compound	space group	method	remark	result	expt.
defect chalcopyrite mercury gallium sulfide	-	r²SCAN	without LO-TO splitting	top optical phonon 363 cm-1	-
palladium(II) selenate (PdSeO4)	C2/c	an independent-particle absorption spectrum (r²SCAN+rVV10, shifted to HSE06's gap)	-	birefringence at 589 nm 0.260; refractive index at 589 nm 2.06; calculated height of the onset of absorption above the band gap 0.24 eV	-
SnSrS3	Pnma	r²SCAN	-	volume 23.0 Å³/atom	-
Mn3GeC	Pm-3m	r²SCAN	-	bulk modulus 100 GPa	-
In4HgNi	Cmmm	r²SCAN	-	density 8.61 g/cm³; energy above competing phases 37 meV/atom; cohesive energy 2.52 eV/atom; states at Fermi level 0.22 per eV per atom	-
SnBa2PoO6	Fm-3m	HSE06	-	net moment 0.00 μB/atom	-
TaSeS	P63mc	r²SCAN	-	width of the clear window above the lowest plasmon 0.63 eV; width of the hyperbolic range of photon energy 0.35 eV; yellowness b* -3; least plasma energy over polarisations 0.80 eV; transmittance of daylight through a film 200 nm thick 2 %	-
HfB	Cmcm	r²SCAN	-	energy of formation -0.79 eV/atom	HfB (phase not stated): formation enthalpy -47 kcal/mol, or -1.02 eV/atom (298 K)
K4Ge3Te6	C2	r²SCAN	-	volume 35.7 Å³/atom	-
K2AuBi	P63/mmc	HSE06	-	calculated band gap 0.00 eV	-
Zn3Se2Br2	P-4m2	HSE06	-	calculated band gap 3.15 eV	-
CdHf(CN2)3	P-6c2	r²SCAN	-	net moment 0.00 μB/atom	-